Calculated properties

AlN, Ga substituting for Al neighboring the N vacancy, charge -2, spin 1/2, about Cs symmetry, nucleus: Al with 3 N at 1.99 to 2.01 Å, with the most spin by HSE06 (remark: the isotropic part lacks core polarization) → ²⁷Al isotropic hyperfine coupling constant 68.0 MHz, ²⁷Al dipolar hyperfine coupling b (A∥ = a_iso + 2b) 12.6 MHz